Simulation summary

transition-state theory on HSE06-D3(BJ)//r²SCAN+rVV10 gives MoOF4 adsorbed on amorphous SiO2 with 4.1 OH/nm² (supercell area 1.45 nm², p_gas = 10 Pa) (remark: not checked against measurements; one patch of a glass that a learned potential made; the slab has a lower form) a log10 θ_mol,eq (fractional, non-reactive) at 250 °C of -4.6.
transition-state theory on rev-vdW-DF2//r²SCAN+rVV10 predicts that dicarbonyl(cyclopentadienyl)cobalt adsorbed on bare (100) face of TiN (supercell area 1.16 nm², p_gas = 10 Pa) (remark: not checked against measurements; the adsorbed molecule has a nearly broken bond) has a log10 θ_mol,eq (fractional, non-reactive) at 250 °C of 0.0.
transition-state theory on r²SCAN+rVV10 predicts that (cyclopentadienyl)tris(dimethylamido)hafnium adsorbed on amorphous Si3N4 surface with 4.3 F atoms and 4.3 NH groups per nm² (supercell area 1.16 nm², p_gas = 10 Pa) (remark: not checked against measurements; one patch of a glass that a learned potential made; the adsorbed molecule has a nearly broken bond; the slab has a lower form) has a log10 θ_mol,eq (fractional, non-reactive) at 250 °C of -9.0.
transition-state theory on optB88-vdW//r²SCAN+rVV10 predicts that RuO4 adsorbed on a full inhibitor layer of bis(dimethylamino)dimethylsilane (bound by SiMe2(NMe2)2 → SiC6H17N2* + ½ H2; 1.9 per nm²) on bare Ru(0001) surface (supercell area 1.57 nm², p_gas = 10 Pa) (remark: not checked against measurements; the adsorbed precursor is ionized, so this holds only at about one per cell; with estimated vibrations) has a log10 θ_mol,eq (fractional, non-reactive) at 250 °C of 0.0.
transition-state theory on r²SCAN+rVV10 predicts that (cyclopentadienyl)tris(dimethylamido)hafnium adsorbed on a full inhibitor layer of pivalic acid (bound by tBuCOOH + OH* → C5H9O2* + H2O; 3.3 per nm²), less one molecule per cell, on amorphous HfO2 with 6.7 OH/nm² (supercell area 1.19 nm², p_gas = 10 Pa) (remark: not checked against measurements; one patch of a glass that a learned potential made; with estimated vibrations) has a log10 θ_mol,eq (fractional, non-reactive) at 250 °C of -5.7.
transition-state theory on optB88-vdW//r²SCAN+rVV10 predicts that RuO4 adsorbed on a full inhibitor layer of aniline (bound by aniline → C6H6N* + ½ H2; 5.4 per nm²), less one molecule per cell, on bare Cu(111) surface (supercell area 1.48 nm², p_gas = 10 Pa) (remark: not checked against measurements; it binds more strongly between the inhibitors; the adsorbed precursor is ionized, so this holds only at about one per cell; with estimated vibrations) has a log10 θ_mol,eq (fractional, non-reactive) at 250 °C of -5.5.
transition-state theory on r²SCAN+rVV10 gives (cyclopentadienyl)tris(dimethylamido)hafnium adsorbed on a full inhibitor layer of pyrrole (bound by pyrrole → C4H4N* + ½ H2; 4.7 per nm²) on bare W(110) surface (supercell area 1.48 nm², p_gas = 10 Pa) (remark: not checked against measurements; with estimated vibrations) a log10 θ_mol,eq (fractional, non-reactive) at 250 °C of -5.9.
transition-state theory on optB88-vdW//r²SCAN+rVV10 predicts that Mo(C6H6)2 adsorbed on a full inhibitor layer of acetic acid (bound by AcOH + OH* → C2H3O2* + H2O; 5.4 per nm²), less one molecule per cell, on amorphous Al2O3 with 7.2 OH/nm² (supercell area 1.11 nm², p_gas = 10 Pa) (remark: not checked against measurements; a structure isn't fully relaxed; one patch of a glass that a learned potential made; the reference layer relaxed to a lower form; the slab has a lower form; with estimated vibrations) has a log10 θ_mol,eq (fractional, non-reactive) at 250 °C of -3.8.